DFT results

Within r²SCAN, LiSrPd [P4/nmm] is found to have a mean Bader basin volume (Li) of 3.9 Å³, a mean Bader basin volume (Sr) of 22.0 Å³ and a mean Bader basin volume (Pd) of 45.1 Å³.

Within r²SCAN, ZnPt₂Hf [#225] is found to have a wavelength (dip in reflectance) of 470 nm and a reflectance (dip in reflectance) of 26 %.

Within r²SCAN, CaY2MgO [P4/mmm] is found to have a wavelength (dip in reflectance) of 740 nm and a reflectance (dip in reflectance) of 39 %.

Na2CoGa2O6 [C2/m] was studied in r²SCAN+U, where its electron effective mass equals 9.90 electron masses.

Within r²SCAN, Ni₅B₃ [#140] is found to have a unscreened plasma energy of free electrons of 3.61 eV, a least unscreened plasma energy over polarisations of 2.82 eV, a lowest plasmon of 10.67 eV, a plasmonic quality −ε1/ε2 at 633 nm of 0.58, a sunlight absorbed by an opaque piece of 36 % and a daylight through a 10 nm film of 28 %.

Within r²SCAN+rVV10, Lu₂Te₅O₁₃ [#2] is found to have an energy above hull of 1 meV/atom, a cohesive energy of 4.83 eV/atom, a density of 6.78 g/cm³ and a formation energy with spin-orbit coupling of -1.880 eV/atom.

Within r²SCAN, Zr₂NiN₂ [#139] is found to have an electrons per atom (filled shells, Ni 3d) of 8.7, a band centre from the Fermi level (filled shells, Ni 3d) of -2.32 eV, an electrons per atom (filled shells, Zr 4d) of 2.5, a band centre from the Fermi level (filled shells, Zr 4d) of -3.89 eV, an electrons per atom (filled shells, N 2p) of 4.2 and a band centre from the Fermi level (filled shells, N 2p) of -5.37 eV.

Within r²SCAN, In₂Sr₆P [#14] is found to have a magnetisation of 0.028 T and a spin polarisation at Fermi level of 66 %.

GdO₂H [#11] was studied in HSE, where its computed band gap equals 5.5 eV.

Ag₃ZrMg₂ [#123] was studied in r²SCAN, where its formation energy equals -0.1 eV per atom.

(H₃O)₂C₂O₂N₈ [#12] was studied in r²SCAN+rVV10, where its hole mass (at 2° from a) equals 2.4 m_e, its hole mass (at 2° from the normal to the ab plane) equals 4.4 m_e and its hole mass (along b) equals 15 m_e.

Within r²SCAN, BiNi₂Te [#187] is found to have a formation energy of -0.1 eV per atom.

Ga₂Ni₄Ca₃ [#12] was studied in r²SCAN, where its bulk modulus equals 72 GPa.

Within r²SCAN, ZrCoRuIn [F-43m] is found to have a nearest neighbours (Co–In) of 2.76 Å, a nearest neighbours (Zr–Co) of 2.76 Å and a nearest neighbours (Zr–Ru) of 2.76 Å.

CuPdAs [#107] was studied in r²SCAN, where its reflectance (450 nm) equals 55 %, its reflectance (550 nm) equals 53 %, its reflectance (633 nm) equals 53 % and its reflectance (650 nm) equals 53 %.

Within r²SCAN, Rh₃Fe₂Si [#65] is found to have a volume of 13 Å³ per atom.

The 193Ir nuclear gamma resonance (NGR) spectrum of Ir₂Mg₂SrB [#123] was studied in r²SCAN, where its isomer shift against Ir metal (Ir) equals 0.08 mm/s.

Within r²SCAN, Al₂Zr₈C₃N₃ [#164] is found to have a formation energy of -1.2 eV per atom.

LiAuI₄O₁₂ [#2] was studied in r²SCAN+rVV10, where its volume equals 15 Å³ per atom.

In₂Y₅Si [#55] was studied in r²SCAN, where its mean Bader basin volume (Y) equals 19.4 Å³, its mean Bader basin volume (In) equals 42.3 Å³ and its mean Bader basin volume (Si) equals 38.6 Å³.

RbMgBi [P4/nmm] was studied in r²SCAN+rVV10, where its volume equals 35 Å³ per atom.

Within r²SCAN, Ti8CoNi3 [P4/mmm] is found to have a nearest neighbours (Ti–Co) of 2.59 Å and a nearest neighbours (Ti–Ni) of 2.60 Å.

Within r²SCAN, Sc₁₀Ge₃As₃ [#189] is found to have a unscreened plasma energy of free electrons of 2.04 eV, a lowest plasmon of 16.35 eV, a sunlight absorbed by an opaque piece of 53 %, a daylight through a 10 nm film of 31 %, a width of hyperbolic range of 0.00 eV and a mean interband ε2 from 800 to 2500 nm of 21.

Within r²SCAN, Cu₉Ni₂La₃ [#71] is found to have an absorption of a small sphere in water (400 to 700 nm) of 18 μm²/μm³ and an absorption of a small sphere in water (700 to 1350 nm) of 5.0 μm²/μm³.

Within r²SCAN, Pu₂NpN₃ [#71] is found to have a states at the Fermi level per eV per atom of its element (Np 6d) of 0.11, a states at the Fermi level per eV per atom of its element (Np 5f) of 0.51, a states at the Fermi level per eV per atom of its element (Pu 6d) of 0.21, a states at the Fermi level per eV per atom of its element (Pu 5f) of 1.54 and a states at the Fermi level per eV per atom of its element (N 2p) of 0.021.

CuCs₂Cl₅ [#107] was studied in r²SCAN+rVV10 shifted to the HSE06 gap, where its computed onset above band gap equals 0.27 eV, its onset of direct absorption at 10 per μm equals 1.37 eV, its direct absorption at 589 nm equals 38 per μm and its efficiency of an ideal solar cell 0.5 μm thick by direct absorption equals 22.7 %.

C₈H₈K₂O₈Zn [#15] was studied in r²SCAN+rVV10, where its elastic constant (C44) equals 2.0 GPa, its elastic constant (C55) equals 15.4 GPa, its elastic constant (C66) equals 7.4 GPa, its elastic constant (C15) equals -7.3 GPa, its elastic constant (C25) equals -7.8 GPa and its elastic constant (C35) equals 4.4 GPa.

Within HSE, HgCuTlS₂ [#13] is found to have a computed band gap of 0.9 eV.

Within r²SCAN+U shifted to the HSE06 gap, FeCa₃LiO₆ [#167] is found to have an onset of direct absorption at 1 per μm of 2.93 eV, a computed onset above band gap of 0.15 eV, an onset of direct absorption at 10 per μm of 3.15 eV, a direct absorption at 589 nm of 0.00 per μm and an efficiency of an ideal solar cell 0.5 μm thick by direct absorption of 5.2 %.

Within r²SCAN+rVV10, C14H12CuN2O8S2 [P-1] is found to have an energy above hull of 260 meV/atom, a cohesive energy of 4.97 eV/atom and a density of 2.04 g/cm³.

Within r²SCAN with spin–orbit coupling, ordered Na₀.₆₂₅Li₀.₃₇₅Br [#166] is found to have a valence spin splitting of 0.00 meV, a valence spin splitting coefficient α of 0.00 eV Å, a conduction spin splitting of 0.00 meV and a conduction spin splitting coefficient α of 0.00 eV Å.

Within r²SCAN, Ga₂RuTi₂ [#127] is found to have an absorption of a small sphere in water (400 to 700 nm) of 11 μm²/μm³ and an absorption of a small sphere in water (700 to 1350 nm) of 3.4 μm²/μm³.